* C dangling bond (backed by three C, a C on a Si site of the top layer) with added OH near the interface of SiO2 on the polar faces of 4H-SiC (model 4), Si-face (0001) 4H-SiC under study at interface 1 with SiO2, defect depth 1.1 Å in the 4H-SiC: HSE06 (remark: one site in one model) net spin moment (charge state 0) 0.00 μB